Computed values

GaBPAs (space group R3m, #160) (+2.4% biaxial strain in the (0001) plane) was studied in BEEF-vdW, where its strain energy per atom equals 12.61 meV/atom and its ⟨σ_∥⟩ (tension positive) equals 4.656 GPa.

zircon scandium vanadate (-1.2% uniaxial strain along [001]) was studied in PET-MAD-S 1.6 (machine-learned potential), where its strain energy per atom equals 1.461 meV/atom and its stress along the uniaxial loading direction (positive for tension) equals -3.267 GPa.